tetragonal CMn2NiZn (space group P4/mmm, tetragonal) by GGA-PBEsol => mass density 7.594 g/cc, mean nearest-neighbor separation 2.042 Å, lattice parameter a 3.782 Å, c lattice constant 3.761 Å, average of the 2 shortest interatomic distances from the Ni site 1.880 Å
hexagonal Rn (space group P6_3/mmc, hexagonal) by vdW-DF3-opt2 => elastic modulus C13 1.90 GPa, elastic modulus C33 9.14 GPa, elastic modulus C44 2.08 GPa, Poisson's ratio (Voigt–Reuss–Hill average) 0.263
Sc4C2SbAs (space group P-6m2), -0.5% biaxial strain in the (11-20) plane by GGA-PBEsol => average DOS within approximately ±0.2 eV of the Fermi level 0.288 states/eV per atom, total energy per atom referenced to zero strain 0.563 meV/atom, average in-plane normal stress (+ tensile, − compressive) -1.030 GPa
In3NP2 (space group P3m1), +1.6% biaxial strain in the (0001) plane by GGA-PBEsol => total energy per atom referenced to zero strain 4.365 meV/atom, average in-plane normal stress (+ tensile, − compressive) 2.090 GPa
tetragonal Ga2InRu8Ti2Zn3 (space group I4/mmm, tetragonal) by GGA-PBEsol => power reflection coefficient at 589 nm 48.50 %, refractive index at a wavelength of 589 nm 3.637, extinction coefficient k at 589 nm 2.597, refractive index at a wavelength of 193 nm 1.458, extinction coefficient k at 193 nm 2.013
hexagonal AlC2Ti3 (space group P6_3/mmc, hexagonal), (11-20) in-plane biaxial strain of -1% by r²SCAN => cell volume per atom 12.5 Å^3/atom
monoclinic AgAu3Bi2In2 (space group Cm, monoclinic) by GGA-PBEsol => cell volume per atom 22.8 Å^3/atom
rhombohedral CoPd3Y2 (space group R-3m, rhombohedral) by GGA-PBEsol => shear sound speed (polycrystalline) 2.375 km s⁻¹, θD from the mean sound velocity 306.8 K